DFT results

compound, space group, system, method, result
RbBSe3, P21/c, (22-1) surface, DFT (r2SCAN), specific surface energy 0.17 J m⁻²
Mg3GaN, Pm-3m, -, DFT (r2SCAN), V/N 15.4 A^3/atom
monoclinic PrPt2Al3, C2/m, -, DFT (r2SCAN), formation enthalpy -1.10 eV/atom
hexagonal WNiP2, P63/mmc, -, DFT (r2SCAN), formation enthalpy -0.50 eV/atom